Simulation summary

We ran B3PW91 on LiZrIrSn [F-43m] and found that its calculated lowest direct bandgap is 3.017 eV.
We ran r2SCAN meta-GGA on Al4NP2As [Pm] (at the lattice parameters of Ga4NP2As) and found that its min. optical phonon freq. at Γ (imag. as negative) is 97.36 cm-1.
When KTlLi4Nb2S8 [Pm] is calculated with DFT (PBEsol), the hole effective mass (harmonic mean over directions) is 1.530 mₑ.
We ran r2SCAN meta-GGA on Ga3InAsSb2P [Pm] and found that its min. optical phonon freq. at Γ (imag. as negative) is 55.06 cm-1.